Compound, Symmetry, Case, Method, Remark, Result
film of HfH2 (112) (I4/mmm) on TaGe2 (10-10) (P6_222), -, -, r2SCAN+rVV10, -, work of separation 3.11 J/m2; shortest interfacial contact distance 1.93 Å; contact potential difference (CPD) -0.593 eV
"Fm-3m Li2O(111) on F-43m InP(111)A, fit 2", -, -, r2SCAN+rVV10, -, work of separation 0.586 J/m2; shortest interfacial contact distance 2.38 Å; dipole potential step across the interface -1.87 eV
Cmcm TaB(010) on Fm-3m SrTe(100), -, -, r2SCAN+rVV10 with HSE06 band edges, this method failed a lab check: a barrier's change between two metals on one substrate, Schottky barrier to the conduction band 0.179 eV; Schottky barrier to the valence band 2.02 eV
Ag (100) (Fm-3m) on Sn2S3 (001) (Pnma), -, -, r2SCAN+rVV10 with HSE06 band edges, this method failed a lab check: a barrier's change between two metals on one substrate, Schottky barrier to the conduction band 0.313 eV; Schottky barrier to the valence band 0.911 eV
F-43m BAs(110) on R-3m AgInO2(01-12), -, -, r2SCAN+rVV10, -, work of separation 1.35 J/m2; shortest interfacial contact distance 1.39 Å; dipole potential step across the interface 0.579 eV
Mo2AsP3, Cm, -, r2SCAN meta-GGA, -, D_calc 6.51 g/cm³; energy above the convex hull of competing phases 31 meV per atom; E_coh 4.53 eV atom⁻¹; total DOS at the Fermi energy 0.17 per eV per atom
Mo (110) (Im-3m) on BaCu2O2 (001) (I4_1/amd), -, -, r2SCAN+rVV10 with HSE06 band edges, this method failed a lab check: a barrier's change between two metals on one substrate, Schottky barrier to the conduction band 0.443 eV; Schottky barrier to the valence band 2.14 eV
bilayer with CdBr2 on top of HfS2, -, -, r2SCAN+rVV10, -, E_bind 11.3 meV/Å^2; van der Waals gap 3.43 Å; interlayer dipole step -0.0681 eV
interface between IrTa and a-HfSiO4, -, -, r2SCAN meta-GGA, a learned potential made the glass, work function of the separated electrode 4.01 eV; ideal work of separation with unrelaxed surfaces 2.19 J/m2
BaY2F8, C2/m, -, an optimally tuned hybrid with spin-orbit coupling, -, calculated band gap 12.35 eV
bilayer with W0.5Mo0.5Te2 on top of HfSeS, -, -, r2SCAN+rVV10 with HSE06 band edges, this method failed a lab check: barrier for holes, barrier height for holes going from HfSeS to W0.5Mo0.5Te2 -1.14 eV
film of Ca2SnO4 (010) (Pbam) on CoAl2O4 (111) (Fd-3m), -, -, r2SCAN+rVV10, -, work of separation 1.82 J/m2; shortest interfacial contact distance 1.82 Å; dipole potential step across the interface -1.69 eV
"AlSb/InP0.5625As0.4375 heterojunction, strained to InP0.5625As0.4375 (001)", -, -, HSE06 with spin–orbit coupling, -, barrier height for electrons going from AlSb to InP0.5625As0.4375 -0.939 eV; barrier height for holes going from AlSb to InP0.5625As0.4375 0.584 eV; calculated energy gap of AlSb 1.23 eV; calculated energy gap of InP0.5625As0.4375 0.876 eV
"film of MoSi2 (110) (I4/mmm) on TlBiS2 (10-14) (R-3m), fit 2", -, -, r2SCAN+rVV10, -, shortest interfacial contact distance 2.29 Å; dipole potential step across the interface 0.668 eV
RaCu2O2, I41/amd, (001) surface, r2SCAN meta-GGA, -, E_surf 0.69 J/m2
"BeS (110) (F-43m)/RuAs2 (001) (Pnnm) heterojunction, fit 3", -, -, r2SCAN+rVV10 with HSE06 band edges, -, barrier height for holes going from BeS to RuAs2 -1.97 eV; barrier height for electrons going from RuAs2 to BeS 1.11 eV
"film of PtSi (011) (Pnma) on Ru (0001) (P6_3/mmc), fit 3", -, -, r2SCAN+rVV10, -, work of separation 3.58 J/m2; shortest interfacial contact distance 2.26 Å; contact potential difference (CPD) -0.0247 eV
β-Al0.75Ga1.25O3/β-Al1.25In0.25Ga0.5O3 on β-Al1.5Ga0.5O3(−201), -, -, a dielectric-dependent hybrid with spin–orbit coupling, this method failed a lab check: barrier for holes, barrier height for holes going from β-Al0.75Ga1.25O3 to β-Al1.25In0.25Ga0.5O3 -0.105 eV
film of LaSb (100) (Fm-3m) on TiGa3 (101) (I4/mmm), -, -, r2SCAN+rVV10, -, work of separation 1.53 J/m2; shortest interfacial contact distance 2.59 Å; contact potential difference (CPD) -0.523 eV
"GaP0.0625As0.9375/Ga0.875Al0.125As heterojunction, strained to GaAs (001)", -, -, HSE06 with spin–orbit coupling, -, barrier height for electrons going from GaP0.0625As0.9375 to Ga0.875Al0.125As 0.0361 eV; barrier height for holes going from GaP0.0625As0.9375 to Ga0.875Al0.125As 0.0486 eV; calculated energy gap of GaP0.0625As0.9375 1.35 eV; calculated energy gap of Ga0.875Al0.125As 1.44 eV
Na2S (111) (Fm-3m)/MoTe2 (0001) (P6_3/mmc) heterojunction, -, -, r2SCAN+rVV10 with HSE06 band edges, -, barrier height for holes going from Na2S to MoTe2 -0.384 eV; barrier height for electrons going from MoTe2 to Na2S 1.99 eV
Pm-3m FeNi3(100) on Fm-3m TiC(100), -, -, r2SCAN+rVV10, -, work of separation 3.45 J/m2; shortest interfacial contact distance 1.99 Å; contact potential difference (CPD) 0.305 eV
Cd4OS3, Pmn21, (110) surface, r2SCAN meta-GGA, -, E_surf 0.46 J/m2
"film of Re (0001) (P6_3/mmc) on GeO2 (100) (P4_2/mnm), fit 3", -, -, r2SCAN+rVV10, this method failed a lab check: work of separation, work of separation 1.93 J/m2